First-principles data

Task: estimate the DFT-r2SCAN result for a Ga atom (bonded to 4 O; 3.03 Å from the defect) at an O vacancy holding one H (charge -1; as H on metal; the missing O was bonded to 2 In and 1 Ga; nearest metals Ga at 1.8 Å, In at 2.2 Å, Zn at 2.7 Å, Ga at 3.0 Å and In at 3.2 Å) in low-density non-crystalline InGaZnO4 (mass density 4.75 g/cm³) (remark: not checked against measurements; a learned potential made the glass; it may ionize in a larger cell; metals trap two of the electrons, and in HSE06 such forms are almost never as stable as charge +1; without the cell's charged background, about 0.2 eV higher per unit of positive charge; with the core hole its sign may differ).
Answer: initial-state Ga 1s binding-energy shift (relative to its element's mean in the defect-free film) 0.03 eV and initial-state Ga 1s binding-energy shift (relative to the same atom without the defect) -0.36 eV